interstitial H near the interface of HfO2/SiO2 on Si(001), 2.0 Å into the amorphous HfO2 from interface 3, the second interface of SiO2 with HfO2, bonded to 1 O at charge +1, bonded to 2 Hf at charge -1, Fermi level at the VBM of Si, against H2 molecules | DFT (r2SCAN) (remark: one site in one model; not checked against measurements) | ΔHf (q = +1): 0.28 eV
hexagonal La2O3, F–Zr complex (F_O–Zr_La), charge +1, spin 1/2, on the O site with 6 La at a mean 2.73 Å, about C1 symmetry, nucleus: La with 6 O at 2.32 to 2.66 Å and 1 F at 2.76 Å, 4.08 Å from the atom with the most spin | hybrid DFT (HSE06) | net unpaired spin inside the atomic Voronoi polyhedron: 0.006 electrons | Nd↑ − Nd↓ in the atom's PAW sphere: 0.003 electrons | f-orbital spin population in the atom's PAW sphere: 0.001 electrons
hydroxyl-covered α-Al2O3(1-102) bearing 4.1 bridging and 4.1 terminal OH per nm², C atom (bonded to 2 H, C and S) of intact adsorbed EtSH, coverage 0.82 per nm² | HSE06 ΔSCF on r2SCAN+rVV10 geometries (remark: not checked against measurements; at best metastable, as a reacted form is lower) | core-level binding-energy shift of C 1s with respect to C bonded to 2 H, C and S in EtSH vapor: -1.09 eV
wurtzite GaN (space group P63mc), Sn on Ga's site next to interstitial H, net spin 1 μB at charge +1 and 0 μB at charge 0, in a metastable form at charge 0 | DFT (r2SCAN) (remark: one charge is never the lowest (negative U); this method missed its lab check) | transition level ε(+/0) measured from the VBM: 1.57 eV | transition level ε(+/0) measured down from the CBM: 0.80 eV